Calculated properties

| compound | symmetry | case | method | remark | result |
|---|---|---|---|---|---|
| Mo$_2$SeS$_3$ | - | In$_{\mathrm{Mo}}$ center (next to 4 S and 2 Se) in a sheet, 25% In substitution | DFT-PBEsol | - | net spin moment of the cell 0.999 μB; largest spin moment on one atom 0.121 μB |
| MgCdSn$_2$O$_6$ | R3 | In$_{\mathrm{Sn}}$ center (site 1 of 2), 1-in-8 replacement | DFT-PBEsol | - | net spin moment of the cell 0.999 μB; largest spin moment on one atom 0.082 μB |
| wurtzite MgS | P6$_3$mc | V$_{\mathrm{Mg}}^{×}$ center, supercell size: 36 atoms | LAK | - | net spin moment of the cell 2 μB; largest spin moment on one atom 0.306 μB |
| Si$_7$Ge | P$\bar{4}$3m | P$_{\mathrm{Ge}}$ center, 1-in-4 replacement | DFT (r2SCAN) | doubtful | net spin moment of the cell 0.207 μB; largest spin moment on one atom 0.005 μB |
| Tl$_2$O | - | F$_{\mathrm{O}}$ center in a sheet, 1-in-12 replacement | DFT-PBEsol | doubtful | net spin moment of the cell 0.432 μB; largest spin moment on one atom 0.003 μB |
| HfZr3O8 | Amm2 | Y substituting for Zr (site 2 of 2), 1 in 6 | DFT-PBEsol | - | net spin moment of the cell 0.965 μB; largest spin moment on one atom 0.077 μB |
| matlockite-type BiOBr | - | V$_{\mathrm{Bi}}^{×}$ center, supercell size: 24 atoms | r2SCAN+D4 | doubtful | net spin moment of the cell 1.06 μB |
| HfSiO$_4$ | F$\bar{4}$3m | Ga$_{\mathrm{Si}}$ center, 1-in-4 replacement | DFT (r2SCAN) | - | net spin moment of the cell 1 μB; largest spin moment on one atom 0.114 μB |
| MgZnSn2O6 | R3 | In substituting for Sn (site 2 of 2), 1 in 8 | DFT-PBE | - | net spin moment of the cell 1 μB; largest spin moment on one atom 0.086 μB |
| CuPt-ordered In2PAs | R3m | neutral In-on-P antisite, 28-atom cell | DFT (r2SCAN) | doubtful: the moment doesn't fit the electron count, so bands are partly filled on this k-mesh | net spin moment of the cell 1.254 μB; largest spin moment on one atom 0.187 μB |
| BN | P-6m2 | neutral B vacancy (site 2 of 2), 36-atom cell | optB88-vdW | doubtful: the moment doesn't fit the electron count, so bands are partly filled on this k-mesh | net spin moment of the cell 0.776 μB; largest spin moment on one atom 0.190 μB |
| Al4PAs2Sb | P3m1 | neutral Al vacancy (next to 4 As), 32-atom cell | DFT-PBE | doubtful: the moment doesn't fit the electron count, so bands are partly filled on this k-mesh | net spin moment of the cell 0.787 μB; largest spin moment on one atom 0.186 μB |
| B$_6$P | R$\bar{3}$m | C$_{\mathrm{P}}$ center, 1-in-4 replacement | DFT-PBE | doubtful: the moment doesn't fit the electron count, so bands are partly filled on this k-mesh | net spin moment of the cell 0.621 μB; largest spin moment on one atom 0.031 μB |
| In$_2$GaN$_3$ | P3m1 | V$_{\mathrm{Ga}}^{×}$ center (site 1 of 2), supercell size: 36 atoms | DFT (r2SCAN) | - | net spin moment of the cell 3 μB; largest spin moment on one atom 0.513 μB |
| Cd8Zn3HgS2Se10 | P1 | Sb substituting for Se (site 4 of 10), 1 in 10 | DFT-PBE | doubtful | net spin moment of the cell 0.223 μB; largest spin moment on one atom 0.041 μB |
| t-ZrO$_2$ | - | Nb$_{\mathrm{Zr}}$ center, doped with 25% niobium and biaxially strained by -0.5% in the (001) plane | DFT-PBE | - | net spin moment of the cell 1 μB; largest spin moment on one atom 0.708 μB |